copper scandium oxide (CuSc3O5) (P3m1, no. 156)
functional: r2SCAN
heat of formation: -3.23 eV atom⁻¹

zinc zirconium sulfide (Zn3ZrS5) (Pmn21, no. 31)
functional: r²SCAN+rVV10
net magnetic moment μ: 0.00 μ_B/atom

Cu3Be intermetallic (Fm-3m, no. 225)
functional: r2SCAN
net magnetic moment μ: 0.00 μ_B/atom

Ni2Be17 intermetallic (R-3m, no. 166)
functional: r2SCAN
heat of formation: -0.04 eV atom⁻¹

Fe7V3O16 (Cm)
functional: r²SCAN+U
maximum magnetic moment on an individual atom: 3.90 Bohr magnetons
magnetic polarization J: 0.88 T
lowest energy among non-FM spin configurations, referenced to FM: -95 meV per magnetic atom

Nb5Fe3 (P4/mmm)
functional: r2SCAN
remark: the magnetic order is undecided
net magnetic moment μ: 0.44 μ_B/atom

SnCN2 (Pnma, no. 62), non-spin-polarized
functional: r2SCAN
calculated band-gap energy: 2.07 eV

RhVS4 (Pnma)
functional: HSE06+D3
heat of formation: -0.87 eV atom⁻¹

titanium zinc nitride (Ti4ZnN2) (Cmcm, no. 63)
functional: PBEsol+DMFT at 600 K with a fixed double counting, paramagnetic
PM-state E_gap (DMFT): 0.0 eV
mass renormalisation factor within DMFT: 1.18
coefficient of the T-linear electronic heat capacity per formula unit in DMFT: 6.7 mJ/(mol K²)
largest equal-time local moment ⟨m_z²⟩^(1/2) from dynamical mean-field theory (DMFT): 1.60 Bohr magnetons
largest dynamically screened local magnetic moment along a single axis in the paramagnetic phase (DMFT): 0.11 Bohr magnetons

Pt2CoAl intermetallic (P4/mmm, no. 123)
functional: r2SCAN
G-modulus: 97 GPa
modulus of elasticity: 253 GPa

KCo2Ge2 (I4/mmm)
functional: r2SCAN
net magnetic moment μ: 0.00 μ_B/atom

TaWNi6 (Pmm2)
functional: r2SCAN
G-modulus: 99 GPa
modulus of elasticity: 263 GPa

K5SiP3 (P21/c, no. 14)
functional: LAK
ρ: 2.08 g cm⁻³
E_hull (compound itself excluded from the hull): 52 meV per atom

aluminum tungsten oxide (Al2WO5) (P-1, no. 2)
functional: r2SCAN
ρ: 6.24 g cm⁻³
E_hull (compound itself excluded from the hull): 70 meV per atom
cohesive energy Ec: 6.46 eV atom⁻¹
electronic DOS g(EF): 0.08 per eV per atom

thorium iridium sulfide (Th2IrS) (I41/amd, no. 141)
functional: r2SCAN
mean atomic volume: 25.5 Å^3/atom

WMn4SiB2 (I4/mcm, no. 140)
functional: r2SCAN
heat of formation: -0.26 eV atom⁻¹

chromium tin sulfide (Cr2Sn2S5) (Pc, no. 7)
functional: r²SCAN+rVV10
remark: the magnetic order is undecided
maximum magnetic moment on an individual atom: 2.80 Bohr magnetons
magnetic polarization J: 0.38 T
lowest energy among non-FM spin configurations, referenced to FM: 0.0 meV per magnetic atom

Fe5Be6Zn2 intermetallic (R-3m, no. 166)
functional: PBEsol
calculated band-gap energy: 0.00 eV

barium tungsten oxide (Ba3WO6) (Fm-3m, no. 225)
functional: HSE06
calculated minimum direct band gap: 4.13 eV

Mg3B6C8 (C2221, no. 20)
functional: derived from diffusion Monte Carlo on cohesion (with LDA's fixed nodes) and from the RPA on formation and cohesion (on r²SCAN's orbitals)
cohesive-energy deficit in the random-phase approximation (RPA): 0.41 eV atom⁻¹

tantalum technetium oxide (TaTcO6) (R3, no. 146)
functional: a learned potential, on a structure that the potential relaxed and DFT didn't
V_MLIP (MLIP-relaxed geometry, not DFT-relaxed): 12.94 Å^3/atom
formation energy from a machine-learning potential on its own relaxed structure without DFT relaxation: -1.906 eV atom⁻¹
MLIP energy above competing phases (MLIP-relaxed structure, no DFT relaxation): 134 meV per atom

ordered FrSr0.75Ca0.25Bi(102) surface (P4/nmm, no. 129)
functional: r²SCAN+rVV10
γ_surf: 0.44 J/m^2

strontium ruthenium molybdenum oxide (Sr4Ru2MoO12) (R-3, no. 148)
functional: r2SCAN
maximum magnetic moment on an individual atom: 1.29 Bohr magnetons
magnetic polarization J: 0.00 T
lowest energy among non-FM spin configurations, referenced to FM: -54.3 meV per magnetic atom

gallium titanium nitride (GaTiN2) (P2/m, no. 10)
functional: r2SCAN
net magnetic moment μ: 0.00 μ_B/atom